Computed values

Calculations on W on C's site in C (space group Fd-3m) (charge -1, spin 1/2, about D2d symmetry, nucleus: C with 4 C at 1.53 to 1.55 Å, 4.38 Å from the atom with the most spin, mean of 4 alike) with r2SCAN on HSE06 geometries (remark: in a test radical the isotropic part was over 25% off the all-electron value) yield an isotropic ¹³C hyperfine coupling a of 3.89 MHz and an axial ¹³C hyperfine coupling b (A∥ = a + 2b) of 0.27 MHz. With HSE06 hybrid DFT, we obtain for the phosphorus–chlorine complex (P_C–Cl_C) in 4H-SiC (4H polytype, charge -1, spin 1/2, on the hexagonal site of C and the quasi-cubic site of C, about C1 symmetry, nucleus: C with 4 Si at 1.84 to 1.89 Å, 1.84 Å from the atom with the most spin) (remark: probably depends on the cell's size) an isotropic ¹³C hyperfine coupling a of 22.6 MHz, an axial ¹³C hyperfine coupling b (A∥ = a + 2b) of 1.92 MHz, a net spin on the atom (in its Voronoi cell) of 0.028 electrons, a net s spin on the atom (in its PAW sphere) of 0.003 electrons and a net p spin on the atom (in its PAW sphere) of 0.005 electrons.